tetragonal RhNi12Fe3 (P4/mmm, no. 123) by DFT (r2SCAN) → formation energy -0.09 eV/atom